Calculated properties

1. theta-aluminum oxide, nitrogen–vacancy defect pair (N_O–V_Al), charge +3, spin 1/2, on the Al site with 4 O at a mean 1.77 Å and the O site with 3 Al at a mean 1.83 Å, about Cs symmetry, nucleus: O with 4 Al at 1.82 to 2.03 Å, 3.23 Å from the atom with the most spin: DD-PBE0 on HSE06 geometries isotropic ¹⁷O hyperfine coupling a -2.21 MHz, axial ¹⁷O hyperfine coupling b (A∥ = a + 2b) -0.90 MHz, quadrupole coupling eQVzz/h of ¹⁷O -0.96 MHz, net spin on the atom (in its Voronoi cell) 0.003 electrons
2. wurtzite zinc(II) oxide, aluminum–copper defect pair (Al_Zn–Cu_Zn), charge +1, Cs symmetry, local vibrational mode: the 6th highest of 7, in a phonon gap: r²SCAN (remark: its lab check passed, but had no case like this) harmonic wavenumber 310 cm-1
3. chlorinated monoclinic HfO2(-111) with 2.3 terminal and 6.9 bridging Cl per nm², one impact of a neutral 50 eV Ar atom, incident along the normal, aimed at a point 0.1 Å from the highest Hf atom, on a line that passes 0.10 Å from Hf at the top and 1.27 Å from O 1.5 Å below the top, slab at 0 K, at the moment of the greatest force on the projectile: r²SCAN (remark: not checked against measurements; one trajectory, not a mean) potential energy (relative to the slab at rest and the projectile far away) 39.32 eV
4. Zn2SnO4 (P4122), Ba on Sn's site: r²SCAN with HSE06 band edges zero phonon line (hole capture at charge -2) 1.96 eV, relaxation energy (hole capture at charge -2) 0.46 eV, classical barrier to nonradiative capture (hole capture at charge -2) 1.20 eV